Computed values

Formula	Symmetry	System	Theory	Distance from the H atom to its nearest neighbour, Al (charge +2) [Å]	Displacement of the H atom from the lattice site (charge +2) [Å]	Distance from the H atom to its nearest neighbour, Al (charge 0) [Å]	Displacement of the H atom from the lattice site (charge 0) [Å]	Distance from the H atom to its nearest neighbour, Al (charge -2) [Å]	Displacement of the H atom from the lattice site (charge -2) [Å]
ordered AlSb0.5As0.5	No. 115	H replacing As, alloy with an ordered atomic arrangement	HSE06	1.89	1.10	1.80	1.40	1.62	1.25